Calculated properties

According to DFT (PBE), a (11$\bar{2}$0) slab of RuCoAl$_{4}$ in R$\bar{3}$m (6.1 Å thick film) has an average DOS within approximately ±0.2 eV of the Fermi level of 0.527 states/eV per atom.
At the DFT (PBE) level, a thin film exposing the (0001) face of cobalt (with a thickness of about 14 Å) shows an average DOS within approximately ±0.2 eV of the Fermi level of 0.901 states/eV per atom, a spin polarisation of the electronic states near the Fermi level of -66.30 % and a largest local spin magnetic moment μ$_{spin}$ of 1.736 μ_B.